Calculated properties

Q: What does DD-PBE0 on HSE06 geometries give for the C$_{N}$–C$_{N}$ complex in w-aluminum nitride (charge +1, spin 1/2, about Cs symmetry, nucleus: Al with 3 N at 1.86 to 1.91 Å and 1 C at 2.16 Å, 2.16 Å from the atom with the most spin, mean of 2 alike) (remark: this charge is never the stable one; the isotropic part lacks core polarization)?
A: The isotropic ²⁷Al HFCC is 71.9 MHz and the ²⁷Al anisotropic hyperfine constant b (A∥ = a + 2b) is 9.23 MHz.